According to MACE-MPA-0 (machine-learned potential), Cd4HgTe5 [I-4] has a c44 of 18.11 GPa.
According to PET-OMAD-S (machine-learned potential), B4Nb2TaW [R3m] has a c44 of 182.9 GPa.
At the LDA level, Cd3In [Pm-3m] shows a c44 of 0.53 GPa, a Poisson's ratio (Voigt–Reuss–Hill average) of 0.458, an isotropic aggregate V_P of 2.816 km s⁻¹, a transverse sound velocity v_t of the polycrystalline aggregate of 0.787 km s⁻¹ and a Debye characteristic temperature from elastic data of 96.68 K.
According to PET-MAD-S 1.6 (machine-learned potential), In3Ga3N4As2 [P3m1] has a c44 of 37.84 GPa.